| crystal | space group | method | V/N [A^3/atom] |
|---|---|---|---|
| AuCu9Ga2 | P3m1 | PET-OMAD-S (machine-learned potential) | 12.6 |